Computed values

lanthanum bismuth sulfide (LaBiS3) (space group P3m1) by DFT (PBE) → bulk modulus 54 GPa
S (sulphur) (space group P3_121) by PET-MAD-S 1.6 (machine-learned potential) → shear modulus (VRH average) 4.88 GPa, Hill Young's modulus E_H 12.67 GPa, second-order elastic constant C11 7.22 GPa, second-order elastic constant C12 3.44 GPa, second-order elastic constant C13 5.73 GPa, second-order elastic constant C33 95.03 GPa [measured: S (Fddd): Young's modulus = 19.5 GPa; S (orthorhombic, Fddd): shear modulus = 5.3 GPa (single crystal, 298 K, isotropic average)]